Simulation summary

Within one-shot HSE06 on r2SCAN+rVV10 orbitals and geometries, a free-standing (-111) film of 5 cation layers cut from monoclinic (P21/c) HfO2 (with 4 × (O replaced by NH) on each face per 44 Å² cell) (remark: not checked against measurements; sensitive to the arrangement of H; the k-mesh can miss a band edge) is found to have an IP (average of both sides) of 5.41 eV, a depth of the conduction band minimum below the vacuum level, averaged over both faces of 0.83 eV and a computed E<sub>g</sub> (counting any surface states) of 4.58 eV. Within r2SCAN+rVV10, a free-standing (101) slab of tetragonal (P42/nmc) ZrO<sub>2</sub> with 5 cation layers (indices based on a 3.6 × 3.6 × 5.2 Å unit cell, 1×2 in-plane supercell, no adsorbates) (remark: not checked against measurements; the k-mesh can miss a band edge) is found to have an IP (average of both sides) of 7.34 eV, a depth of the conduction band minimum below the vacuum level, averaged over both faces of 2.86 eV and a computed E<sub>g</sub> (counting any surface states) of 4.48 eV. Within r2SCAN+rVV10, a free-standing (10-10) film of 6 cation layers cut from wurtzite (P63mc) AlN (2×1 cell, with 3 HF taken up on each face per 31 Å² cell) (remark: not checked against measurements; some molecules are loosely bound and turn easily; sensitive to the arrangement of H; the k-mesh can miss a band edge) is found to have an IP (average of both sides) of 8.54 eV, a depth of the conduction band minimum below the vacuum level, averaged over both faces of 3.39 eV and a computed E<sub>g</sub> (counting any surface states) of 5.15 eV. a free-standing (101) film of 7 cation layers cut from non-polar orthorhombic (Pbcn) Hf0.5Zr0.5O2 (indexed on a 4.9 × 5.7 × 5.2 Å cell, Hf and Zr in alternate planes, bare) was studied in r2SCAN+rVV10 (remark: not checked against measurements; the k-mesh can miss a band edge), where its IP (average of both sides) equals 6.74 eV, its depth of the conduction band minimum below the vacuum level, averaged over both faces equals 2.41 eV and its computed E<sub>g</sub> (counting any surface states) equals 4.32 eV.